Computed values

## gas-phase reaction HfCl4 + SiH(NH2)3 → HfHCl3 + SiCl(NH2)3, second reactant: a molecular model of a hydride on nitride; surface modeled: silicon nitride
CCSD(T)//ωB97X-D3(BJ) results
remark: not checked against measurements; the saddle lies below the separated products; another of the model's groups binds in the highest saddle, which may lie too low; a lower saddle may exist; its basis overbinds saddles with such heavy atoms, so the barrier is probably too low
activation enthalpy at 298 K (from separated reactants, singlet path): -1.0 kJ/mol

## gas-phase reaction Al(N(CH3)2)2(CH3O) → AlH(N(CH3)2)(CH3O) + CH3NCH2
ωB97M(2)//PBE0-D3(BJ) results
remark: the same calculation in ωB97M-V missed its lab check on main-group barriers
activation enthalpy at 298 K (one step): 181.3 kJ/mol